GaAs (F-43m) with Cd replacing 3.12% of the Ga atoms (6.9×10²⁰ cm⁻³), periodically repeated neutral dopants, lattice constants fixed at the undoped r2SCAN values, no SOC by TASK on r²SCAN geometries (remark: not checked against measurements) => Fermi energy below the valence band edge for jellium doping of the pure host to the same hole density 0.235 eV